DFT results

With r2SCAN, we obtain for NiAl(001)/GaAs(001) heterojunction with Zn replacing Ga at the interface (areal density 1.56 × 10¹⁴ cm⁻²) (remark: a nearly equal site gives another shift; the reference site may not be converged; a lone dopant may differ; an idealized interface; this method failed its lab check on Si and Ge) a segregation energy E_seg from the GaAs interior of -0.61 eV.
Calculations on a substitutional Ga impurity (Ge or Si site) at the Si₀.₇₅Ge₀.₂₅-on-Si(110) interface (areal density 1.19 × 10¹⁴ cm⁻²) with HSE06 (remark: the alloy is an ordered stand-in) yield an E_seg (from bulk Si) of -0.15 eV, a segregation energy E_seg from the Si₀.₇₅Ge₀.₂₅ interior of 0.01 eV and a dopant energy difference (Si₀.₇₅Ge₀.₂₅ interior minus Si interior) of -0.16 eV.
With HSE06, we obtain for bismuth substituted for arsenic or phosphorus at the interface between In₀.₅Ga₀.₅As and the InP(001) substrate (areal density 1.43 × 10¹⁴ cm⁻²) a segregation energy E_seg from the InP interior of -0.07 eV, a segregation energy E_seg from the In₀.₅Ga₀.₅As interior of 0.04 eV, a partitioning energy (bulk In₀.₅Ga₀.₅As minus bulk InP) of -0.12 eV and a shift of the VBO and CBO (In₀.₅Ga₀.₅As − InP) of 0.00 eV.
Calculations on NiSi(100)/Si(111) interface with Y substituted for Ni (areal density 1.3 × 10¹⁴ cm⁻²) with HSE06 (remark: another sort of site lies lower; the contact is strongly strained; a lone dopant may differ; an idealized interface; the same calculation in r2SCAN failed its lab check) yield a segregation energy E_seg from the NiSi interior of -1.89 eV.
Calculations on Na as an interstitial at the interface of SiO2 on Si(001), abrupt model (1.69×10¹⁴ per cm²) with HSE06 (remark: a lone dopant may differ; an idealized interface; this method failed its lab check) yield an E_seg (from bulk Si) of -2.09 eV.
With r2SCAN, we obtain for Sn_Si substitutional defect at the interface of beta-Si₃N₄ on Si(111) (areal density 1.95 × 10¹⁴ cm⁻²) (remark: a nearly equal site gives another shift; an idealized interface; this method failed its lab check) an E_seg (from bulk Si) of -0.43 eV, a segregation energy E_seg from the β-Si₃N₄ bulk to the interface of -3.76 eV, a dopant partitioning energy, β-Si₃N₄ relative to Si of 3.34 eV and a ΔV_dopant (electron energy, Si₃N₄ − Si) of 0.00 eV.
With r2SCAN, we obtain for H as an interstitial at the interface of C54-TiSi2(010) on Si(001) (0.67×10¹⁴ per cm²) (remark: the contact is strongly strained; an idealized interface; this method failed its lab check) an E_seg (from bulk Si) of -1.65 eV and a dopant segregation energy, C54 TiSi₂ bulk to interface of -0.40 eV.
With HSE06, we obtain for S in place of Ge or Si at the interface of Ge on Si0.25Ge0.75(001) (1.59×10¹⁴ per cm²) (remark: the alloy is an ordered stand-in) a segregation energy E_seg from the Si₀.₂₅Ge₀.₇₅ interior of -0.02 eV, an E_seg (from bulk Ge) of -0.17 eV and an energy of transfer from bulk Si₀.₂₅Ge₀.₇₅ to bulk germanium of 0.16 eV.
Calculations on Se in place of As at the interface of AlAs on GaAs(001) (1.56×10¹⁴ per cm²) with HSE06 yield a segregation energy E_seg from the GaAs interior of -0.10 eV, a segregation energy E_seg from the AlAs interior of 0.05 eV and a partitioning energy (bulk AlAs minus bulk GaAs) of -0.15 eV.
Calculations on fluorine interstitial at the NiSi(001)/Si(001) interface (areal density 1.12 × 10¹⁴ cm⁻²) with r2SCAN (remark: another sort of site lies lower; a nearly equal site gives another shift; the contact is strongly strained; an idealized interface; this method failed its lab check) yield an E_seg (from bulk Si) of -2.06 eV, a segregation energy E_seg from the NiSi interior of -3.46 eV and a dopant energy difference (NiSi interior minus Si interior) of 1.40 eV.
Calculations on In replacing Si at the interface between Si(111) and SiO₂, graded interface structure (areal density 0.49 × 10¹⁴ cm⁻²) with r2SCAN (remark: an idealized interface; this method failed its lab check) yield an E_seg (from bulk Si) of -0.07 eV and a ΔV_dopant (electron energy, SiO₂ − Si) of 0.06 eV.
With r2SCAN, we obtain for Te in place of Si at the interface of MoSi2(110) on Si(111) (0.49×10¹⁴ per cm²) (remark: the contact is strongly strained; an idealized interface; this method failed its lab check) an E_seg (from bulk Si) of -1.82 eV and a segregation energy E_seg from the MoSi₂ interior of -3.06 eV.